First-principles data

CAM-B3LYP run on In2ScAlO6 (C2/m) finished: calculated direct gap E_g,dir = 6.392 eV
DD-r²SCANH run on NaCl (R3m) finished: calculated direct gap E_g,dir = 8.776 eV [measured: NaCl (Fm-3m): band gap = 8.9 eV]
HSE06 run on ordered Cd0.375Zn0.625S0.5Se0.5 (P3m1), at 6 GPa finished: calculated direct gap E_g,dir = 1.917 eV, hole effective mass m_h* harmonically averaged over directions = 0.443 m₀
HSE06 run on SnSrF6 (R-3) finished: calculated direct gap E_g,dir = 7.967 eV